{"compound": "Cu2Mn3F10", "space_group": "P-1", "method": "r²SCAN+U", "net magnetic moment [μB/atom]": 0.87}
{"compound": "Fe2CoPdN", "space_group": "Pmma", "method": "r2SCAN", "largest atomic moment [μB]": 2.84, "magnetisation [T]": 1.61, "size of the spin polarisation at Fermi level [%]": 72, "lead of parallel spins over the best other order [meV per magnetic atom]": 85}
{"compound": "ordered CuGa0.5Al0.5S2", "space_group": "I-4", "method": "r2SCAN", "volume [Å³/atom]": 18.5}
{"compound": "PdPb7Bi2", "space_group": "I4/m", "method": "r2SCAN", "density [g/cm³]": 10.73, "energy above competing phases [meV/atom]": 14, "cohesive energy [eV/atom]": 2.90, "states at Fermi level [per eV per atom]": 0.36}